orthorhombic InAlN$_{2}$ in Pna2$_{1}$, no. 33, (100) face, t$_{film}$ = 8.6 Å by DFT (LDA) -> IP 5.62 eV